DFT results

With vdW-DF-cx, we obtain for PtSeTe (#164) a D(E) averaged from about 0.2 eV below to about 0.2 eV above E_F of 0.406 states/eV per atom.
Calculations on Hf4RhAu (#123) with PET-MAD-S 1.6 (machine-learned potential) yield a lowest q = 0 optical phonon frequency ν_opt (minus sign if imaginary) of 59.52 cm⁻¹.
With PET-MAD-S 1.6 (machine-learned potential), we obtain for Ag4Al3 (#71) (+1% biaxial strain parallel to (001)) a volume of 16.6 A^3/atom.
With PBE0-1/3+SOC, we obtain for MgBe2SeS2 (#9) (-1.2% [001] uniaxial strain) a calculated energy gap of 4.87 eV.